Computed values

Formula	Symmetry	System	Functional	Result
MnFe3	Pmma	+4.5% uniaxial strain along [100], other dimensions held	r2SCAN	electronic density of states near the Fermi level (within about 0.2 eV) 0.817 states/eV per atom; degree of spin polarisation around E_F -60.58 %; largest local magnetic moment (spin contribution) 3.429 μ_B; E(ε) − E(0) 30.91 meV per atom; σ (uniaxial, tension positive) -1.715 GPa
AlGaNSb	P3m1, #156	-	LDA	electronic density of states near the Fermi level (within about 0.2 eV) 0.229 states/eV per atom
PbHg2Te3	P-3m1	-	mBEEF	electronic density of states near the Fermi level (within about 0.2 eV) 0.336 states/eV per atom
ZnYb	Pm-3m, #221	at the lattice parameters of YbPt	PBEsol	electronic density of states near the Fermi level (within about 0.2 eV) 0.408 states/eV per atom; mean Fermi speed 7.564 10⁵ m/s